Simulation summary

| Compound | Symmetry | Functional | Result |
|---|---|---|---|
| C12H16N4O6S | P21 | r2SCAN+rVV10 | mean Bader basin volume (C) 7.0 Å³; mean Bader basin volume (H) 4.6 Å³; mean Bader basin volume (O) 16.2 Å³; mean Bader basin volume (N) 13.8 Å³; mean Bader basin volume (S) 24.5 Å³ |
| Zr4AuC2 | Cmcm | DFT (r2SCAN) | formation energy -0.80 eV/atom |